First-principles data

Task: estimate the r²SCAN+D4 result for a C atom occupying a N lattice site (site 3 of 3) in CaB2N3H13 (space group P2_1/c, no. 14) (sublattice concentration 1/12).
Answer: total spin moment m_s of the cell 1 Bohr magnetons and maximum local spin moment 0.458 Bohr magnetons

Q: What does MS-B86bl give for MgCd2Y3PtCu2 (space group Amm2)?
A: The mean atomic volume is 21.5 Å³/atom.

Task: estimate the PBEsol result for a BaPdGe2(11-20) slab (space group R-3m, no. 166) (12.8 Å slab).
Answer: DOS near E_F (about ±0.2 eV) 0.460 states/eV per atom

Q: What does HSE06 give for the (001) surface of IrIn2O6 (space group P42/mnm) (19.7 Å film)?
A: The net magnetic moment μ is 0.22 Bohr magnetons per atom.

Q: What does HSE03 give for MgNi3F8 (space group R-3m, no. 166)?
A: The calculated E_gap is 5.73 eV.

Q: What does r2SCAN give for a Zr4SnPN2(11-20) slab (space group P-6m2, no. 187) (5.0 Å slab)?
A: The E_surf is 1.66 J m-2.

Q: What does PBEsol give for a thin film exposing the (110) face of Fr2Se (roughly 15 Å in thickness, outermost Fr sites occupied by Rb)?
A: The mean nearest-neighbor separation is 3.522 Å, the thickness d from the bottommost to the topmost atom is 11.48 Å and the distance from a substituted site to the nearest host atom in the film is 3.475 Å.

Q: What does PBEsol give for a Co atom occupying a Cu lattice site in AgCu2PSe4 (space group I-42m, no. 121) (sublattice concentration 1/8)?
A: The total spin moment m_s of the cell is 2.073 Bohr magnetons and the maximum local spin moment is 1.538 Bohr magnetons.

Task: estimate the PBEsol result for HfAuZn4 (space group Cmmm, no. 65).
Answer: mean atomic volume 15.5 Å³/atom

Task: estimate the r²SCAN+rVV10 result for Mn3Ge (space group R-3m, no. 166).
Answer: mean atomic volume 13.3 Å³/atom

Task: estimate the LDA result for Ga10Al6PSe13S2 (space group P3m1, no. 156) (distant dopant pair).
Answer: maximum local spin moment 0.011 Bohr magnetons

Task: estimate the r2SCAN result for a neutral Al interstitial in CaAlAsO (space group P63mc) (32-atom cell, from the pure elements).
Answer: defect formation energy 5.03 eV

Task: estimate the PBEsol result for a Gd atom occupying an Y lattice site in YB6 (space group Pm-3m, no. 221) (sublattice concentration 1/8).
Answer: ΔE_sub -0.41 eV

Q: What does r2SCAN give for TaVB3 (space group Cmcm, no. 63)?
A: The a-axis lattice constant is 3.192 Å, the unit cell dimension b is 18.71 Å, the c is 3.047 Å, the volumetric mass density is 9.643 g/cm3, the mean nearest-neighbor separation is 1.995 Å and the shortest interatomic distance d_min is 1.769 Å.

Task: estimate the r2SCAN result for BeAg2SiTeSe3 (space group P1, no. 1) (remark: doubtful).
Answer: m_h* (harmonic average over directions) 0.360 m_0

Task: estimate the vdW-DF-cx+SOC result for Mg2CoIrSn2 (space group P-4m2, no. 115).
Answer: DOS near E_F (about ±0.4 eV) 0.522 states/eV per atom